According to HSE06, tricobalt phosphide (I-4) (at the lattice parameters of Mn3P) has a calculated energy gap of 0.00 eV. According to v2-sregTM, Mo4Se8Te2Ti (P3m1) (at the lattice parameters of Hf4TiSe8Te2) has a calculated energy gap of 0.00 eV. At the LDA level, Fe2Ga2O5 (P-3m1) (NM calculation) shows a calculated energy gap of 0.00 eV. According to PBEsol, aluminum titanate (Pnnm) has a calculated energy gap of 3.70 eV.